Calculated properties

With r2SCAN, we obtain for Ba3Ag4Au2(001) (C2/m) (terminated by Ag over Ba) a displacement of surface silver atoms away from the middle of the slab of -0.19 Å.
Calculations on Bi2MnTe4(0001) (R-3m) (terminated by Te over Bi) with r2SCAN+rVV10 yield a displacement of surface tellurium atoms away from the middle of the slab of -0.02 Å.
Calculations on the (001) surface of CuV3O8 (P-1) (ending in half a plane of Cu over O) with r2SCAN yield a displacement of surface copper atoms away from the middle of the slab of -0.43 Å.
With r2SCAN, we obtain for the (01-12) surface of Mg3N2 (R-3c) (ending in Mg over N) a displacement of surface magnesium atoms away from the middle of the slab of -0.13 Å.
Calculations on the (111) surface of FeCo3 (Fm-3m) (ending in half a plane of Fe over Co) with r2SCAN yield a displacement of surface iron atoms away from the middle of the slab of -0.17 Å.
Calculations on KNaEuNbO5(100) (P4/nmm) (terminated by 2 O over KNaEuNbO) with r2SCAN yield a displacement of surface oxygen atoms away from the middle of the slab of -0.13 Å.
With r2SCAN, we obtain for LaNiZn(10-10) (P-62m) (terminated by La over Ni) a displacement of surface lanthanum atoms away from the middle of the slab of -0.19 Å.
Calculations on La2MgCo(100) (C2/m) (terminated by Mg over La) with r2SCAN yield a displacement of surface magnesium atoms away from the middle of the slab of -0.22 Å.
Calculations on TaAgAu(101) (P4/nmm) (terminated by TaAg over 2 Au) with r2SCAN yield a displacement of surface silver atoms away from the middle of the slab of -0.04 Å and a displacement of surface tantalum atoms away from the middle of the slab of -0.32 Å.
Calculations on LiAlCl4(100) (P21/c) (terminated by Cl over Cl and Al) with r2SCAN yield a displacement of surface chlorine atoms away from the middle of the slab of -0.04 Å.
Calculations on Hf2Ta2C3(100) (C2/m) (terminated by a half-occupied layer of C over HfTa) with r2SCAN yield a displacement of surface carbon atoms away from the middle of the slab of -0.18 Å.
Calculations on Cs2PoI6(111) (Fm-3m) (terminated by CsI3 over Po) with r2SCAN+rVV10 yield a displacement of surface cesium atoms away from the middle of the slab of -0.34 Å and a displacement of surface iodine atoms away from the middle of the slab of 0.02 Å.
Calculations on SrBi2Ta2O9(100) (Aea2) (terminated by a half-occupied layer of O over SrBi2Ta2O3) with r2SCAN yield a displacement of surface oxygen atoms away from the middle of the slab of -0.18 Å.
Calculations on NaTmS2(10-11) (R-3m) (terminated by a half-occupied layer of Na over S) with r2SCAN yield a displacement of surface sodium atoms away from the middle of the slab of -0.21 Å.
Calculations on the (100) surface of Ni2Zn3Ge (Fd-3m) (ending in half a plane of Zn over Zn) with r2SCAN yield a displacement of surface zinc atoms away from the middle of the slab of -0.48 Å.
With r2SCAN, we obtain for LuCr4Al8(110) (I4/mmm) (terminated by a half-occupied layer of Cr over 2 Al) a displacement of surface chromium atoms away from the middle of the slab of -0.10 Å.